Calculations on Ag2 In2 S5 Zn1 [Cm] with r²SCAN+SOC (remark: The undoped crystal's own electrons and holes change the coefficient by 10 μV/K or more up to 10¹⁸ per cm³ at 600 K and up to 10¹⁹ at 900 K, and the second set's often at heavier doping and lower temperature too. Those values, of which some even have their sign reversed, hang on the gap, and on giving electrons and holes the same relaxation time. r2SCAN usually makes a gap too narrow. HSE06 gives these bands a gap of 1.25 eV) yield a undoped carriers of each sign (300 K) of 8.6e+13 per cm³.
With r²SCAN+SOC, we obtain for O2 Sc2 Se1 [P6$_{3}$/mmc] a undoped carriers of each sign (600 K) of 1.6e+14 per cm³.
Calculations on bismuth oxysulfide (Bi$_{2}$O$_{2}$S) [Pnnm] with HSE06+SOC yield a undoped carriers of each sign (600 K) of 2.9e+14 per cm³.
Calculations on palladinite (palladium(II) oxide) with HSE06+SOC yield a undoped carriers of each sign (600 K) of 2.9e+16 per cm³ and a undoped carriers of each sign (900 K) of 9e+17 per cm³.
Calculations on Bi1 La1 S3 [P2$_{1}$/m] with HSE06+SOC yield a undoped carriers of each sign (600 K) of 2.2e+14 per cm³.
Calculations on Ba4 Se3 Si2 Te5 [P1] with HSE06+SOC yield a undoped carriers of each sign (900 K) of 3.7e+14 per cm³.
With r²SCAN+SOC, we obtain for Cu1 O3 Y1 [Pbcm] (remark: The undoped crystal's own electrons and holes change the coefficient by 10 μV/K or more up to 10¹⁸ per cm³ at 900 K, and the second set's often at heavier doping and lower temperature too. Those values hang on the gap, and on giving electrons and holes the same relaxation time. r2SCAN usually makes a gap too narrow) a undoped carriers of each sign (600 K) of 2.3e+15 per cm³.
With HSE06+SOC, we obtain for SC16 gallium(III) arsenide [Pa-3] a undoped carriers of each sign (300 K) of 5.3e+17 per cm³, a undoped carriers of each sign (600 K) of 2.2e+18 per cm³ and a undoped carriers of each sign (900 K) of 5.7e+18 per cm³.
Calculations on Bi2 S1 Sr4 [Cmce] with r²SCAN+SOC (remark: The undoped crystal's own electrons and holes change the coefficient by 10 μV/K or more up to 10¹⁸ per cm³ at 900 K, and the second set's often at heavier doping and lower temperature too. Those values hang on the gap, and on giving electrons and holes the same relaxation time. r2SCAN usually makes a gap too narrow. HSE06 gives these bands a gap of 0.62 eV) yield a undoped carriers of each sign (300 K) of 9.6e+12 per cm³.
Calculations on As4 Ba3 Si2 [C2/c] with HSE06+SOC yield a undoped carriers of each sign (600 K) of 3.3e+14 per cm³.
With HSE06+SOC, we obtain for As2 Ge2 Se5 [P-3m1] a undoped carriers of each sign (300 K) of 5.5e+13 per cm³.
With r²SCAN+SOC, we obtain for K1 Te2 Y1 [R-3m] a undoped carriers of each sign (600 K) of 1.4e+14 per cm³.